amorphous HfO2 with 6.7 OH per nm², reaction O-H* + HfCpCl3 → O-HfCl3* + CpH (HfCpCl3 = trichloro(cyclopentadienyl)hafnium) at a full inhibitor layer of acetic acid (bound by AcOH + OH* → C2H3O2* + H2O; 6.7 per nm²), less one molecule per cell,, 1.19 nm² cell, gas at 10 Pa; transition-state theory on ωB97M-V//r2SCAN+rVV10 (remark: not checked against measurements; a lower path may exist; a surface atom is drawn up, over an unknown barrier; an unconfirmed saddle; one patch of a glass that a learned potential made; the top may be a constrained point on the way into the layer; with estimated vibrations); log10(net TOF / s⁻¹) at 150 °C, without competing reactions: -12.9; log10(net TOF / s⁻¹) at 250 °C, without competing reactions: -9.8; log10(net TOF / s⁻¹) at 350 °C, without competing reactions: -8.5